HfV2In (P4/mmm, tetragonal); PBEsol (remark: not the ground state; doubtful); lowest optical phonon at the zone centre (negative if imaginary): 68.49 cm⁻¹
BeHg3S2Se2 (R3m, rhombohedral); PBEsol; lowest optical phonon at the zone centre (negative if imaginary): 17.61 cm⁻¹
Cs2FeH4 (I4/mmm); SevenNet-0 (machine-learned potential); lowest optical phonon at the zone centre (negative if imaginary): -208.5 cm⁻¹
Co3Ru4Cu5 (P3m1, trigonal); SevenNet-0 (machine-learned potential); lowest optical phonon at the zone centre (negative if imaginary): 19.77 cm⁻¹
Mn2CoFe3 (Cmmm, orthorhombic); SevenNet-l3i5 (machine-learned potential); lowest optical phonon at the zone centre (negative if imaginary): 193.4 cm⁻¹
HfOS (P2_13, cubic), -1.5% [001] uniaxial strain; r2SCAN; lowest optical phonon at the zone centre (negative if imaginary): 106.5 cm⁻¹; mean electronic relative permittivity: 6.547; long-wavelength refractive index (mean over directions): 2.559
NbAlCo2 (Amm2, orthorhombic); PET-OMat-S (machine-learned potential); lowest optical phonon at the zone centre (negative if imaginary): 83.04 cm⁻¹
Ti6MnSb2 (P-62m); PET-OMat-S (machine-learned potential); lowest optical phonon at the zone centre (negative if imaginary): 91.24 cm⁻¹